Computed values

Task: estimate the r²SCAN result for intermetallic Zr2Co4Ga3 [Cmce].
Answer: largest magnetic moment from the spin density integrated over an atomic sphere 1.40 μB and energy of the lowest competing magnetic order relative to the lowest altermagnetic order -77 meV per magnetic atom

Q: What does r²SCAN give for Ca2ScOsO6 [P21/c]?
A: The largest magnetic moment from the spin density integrated over an atomic sphere is 1.35 μB, the mean spin-splitting energy over the uppermost 1 eV of the occupied bands is 0.017 eV, the mean spin-splitting energy over the first 1 eV of the unoccupied bands is 0.016 eV and the energy of the lowest competing magnetic order relative to the lowest altermagnetic order is 0.0 meV per magnetic atom.

Task: estimate the r²SCAN result for calcium neptunium hafnium nitride (Ca2NpHfN4) [P2/m].
Answer: largest magnetic moment from the spin density integrated over an atomic sphere 2.57 μB

Q: What does r²SCAN give for intermetallic MnCu7Zn4 [P-1]?
A: The largest magnetic moment from the spin density integrated over an atomic sphere is 3.86 μB.

Q: What does r²SCAN give for intermetallic Mo2CoPt [Pmmm]?
A: The largest magnetic moment from the spin density integrated over an atomic sphere is 1.58 μB.

Q: What does r²SCAN give for CoZnGa [Pmmm]?
A: The largest magnetic moment from the spin density integrated over an atomic sphere is 1.05 μB.

Q: What does r²SCAN give for intermetallic La2Fe2In [Immm]?
A: The largest magnetic moment from the spin density integrated over an atomic sphere is 2.81 μB.

Q: What does r²SCAN give for tantalum cobalt phosphide (Ta5Co4P4) [I4/m]?
A: The largest magnetic moment from the spin density integrated over an atomic sphere is 0.85 μB.

Task: estimate the r2SCAN+U result for manganese scandium tantalum oxide (Mn2ScTaO6) [P2_1/c].
Answer: largest magnetic moment from the spin density integrated over an atomic sphere 4.19 μB, mean spin-splitting energy over the uppermost 1 eV of the occupied bands 0.032 eV, mean spin-splitting energy over the first 1 eV of the unoccupied bands 0.038 eV and energy of the lowest competing magnetic order relative to the lowest altermagnetic order 0.3 meV per magnetic atom

Task: estimate the r²SCAN result for intermetallic CrFeRuAl [Imm2].
Answer: largest magnetic moment from the spin density integrated over an atomic sphere 2.40 μB

Q: What does r²SCAN give for strontium aluminum iridium oxide (Sr2AlIrO6) [Fm-3m]?
A: The largest magnetic moment from the spin density integrated over an atomic sphere is 0.69 μB.

Task: estimate the r2SCAN+U result for Y2Cu2O5 [C2/m].
Answer: largest magnetic moment from the spin density integrated over an atomic sphere 0.57 μB

Task: estimate the r²SCAN result for Y5Co2Ge [I4/mcm].
Answer: largest magnetic moment from the spin density integrated over an atomic sphere 1.38 μB and energy of the lowest competing magnetic order relative to the lowest altermagnetic order -63 meV per magnetic atom

Task: estimate the r²SCAN result for intermetallic YMn3Pd12 [P4/mmm].
Answer: largest magnetic moment from the spin density integrated over an atomic sphere 4.21 μB

Q: What does r²SCAN give for intermetallic Co2ZnAl [P4/mmm]?
A: The largest magnetic moment from the spin density integrated over an atomic sphere is 1.09 μB and the energy of the lowest competing magnetic order relative to the lowest altermagnetic order is -5.6 meV per magnetic atom.

Q: What does r2SCAN+rVV10 give for MoAt3 [P63/mcm]?
A: The largest magnetic moment from the spin density integrated over an atomic sphere is 2.23 μB and the energy of the lowest competing magnetic order relative to the lowest altermagnetic order is -2.1 meV per magnetic atom.

Q: What does r2SCAN+U give for K2Co(OH)6 [R-3]?
A: The largest magnetic moment from the spin density integrated over an atomic sphere is 1.01 μB.

Q: What does r²SCAN give for zirconium cobalt phosphide (Zr2CoP) [P2_1/m]?
A: The largest magnetic moment from the spin density integrated over an atomic sphere is 0.82 μB.

Q: What does r²SCAN give for lanthanum iridium oxide (La3IrO7) [Cmcm]?
A: The largest magnetic moment from the spin density integrated over an atomic sphere is 0.82 μB and the energy of the lowest competing magnetic order relative to the lowest altermagnetic order is -2.2 meV per magnetic atom.

Task: estimate the r²SCAN result for Ti2CoNiIr2Ga2 [P-4m2].
Answer: largest magnetic moment from the spin density integrated over an atomic sphere 1.54 μB

Q: What does r2SCAN+U give for MgCrO(PO4) [C2/c]?
A: The largest magnetic moment from the spin density integrated over an atomic sphere is 2.29 μB and the energy of the lowest competing magnetic order relative to the lowest altermagnetic order is -1.3 meV per magnetic atom.

Q: What does r²SCAN give for LiCeSn2 [Cmcm]?
A: The largest magnetic moment from the spin density integrated over an atomic sphere is 1.08 μB.

Task: estimate the r2SCAN+U result for lithium cobalt protactinium oxide (LiCoPaO4) [Imma].
Answer: largest magnetic moment from the spin density integrated over an atomic sphere 2.60 μB and energy of the lowest competing magnetic order relative to the lowest altermagnetic order -2.0 meV per magnetic atom

Task: estimate the r²SCAN result for intermetallic Zr2VAg [P4/mmm].
Answer: largest magnetic moment from the spin density integrated over an atomic sphere 1.93 μB

Task: estimate the r²SCAN result for intermetallic Nb2V3Mn [P6_3/mmc].
Answer: largest magnetic moment from the spin density integrated over an atomic sphere 1.35 μB

Q: What does r2SCAN+rVV10 give for 2H-lanthanum dibromide?
A: The largest magnetic moment from the spin density integrated over an atomic sphere is 0.34 μB.

Task: estimate the r²SCAN result for intermetallic V2Co2Pt [P4/mbm].
Answer: largest magnetic moment from the spin density integrated over an atomic sphere 0.69 μB, mean spin-splitting energy over the uppermost 1 eV of the occupied bands 0.051 eV, mean spin-splitting energy over the first 1 eV of the unoccupied bands 0.048 eV, max. current spin polarization P_max 24 % and energy of the lowest competing magnetic order relative to the lowest altermagnetic order 3.0 meV per magnetic atom

Q: What does r²SCAN give for intermetallic MgMnPdAu [F-43m]?
A: The largest magnetic moment from the spin density integrated over an atomic sphere is 4.23 μB.

Task: estimate the r²SCAN result for intermetallic CrRuRh2 [Pmm2].
Answer: largest magnetic moment from the spin density integrated over an atomic sphere 2.62 μB

Q: What does r²SCAN give for ZrNbZn4 [F-43m]?
A: The largest magnetic moment from the spin density integrated over an atomic sphere is 0.88 μB.

Q: What does r2SCAN+U+rVV10 give for manganese platinum iodide (Mn2PtI8) [C2/m]?
A: The largest magnetic moment from the spin density integrated over an atomic sphere is 4.48 μB.

Q: What does r2SCAN+U+rVV10 give for RbKCoCl4 [P21/m]?
A: The largest magnetic moment from the spin density integrated over an atomic sphere is 2.56 μB.